crystal & symmetry & system & theory & net magnetic moment μ [Bohr magnetons per atom] \\
\hline
Ni-Pt-Pd compound Ni2PtPd & C2/m & -3% (001) biaxial strain & WC & 0.50 \\
K-Co-Mg compound KCo2Mg9 & P6/mmm & - & LDA & 0.00 \\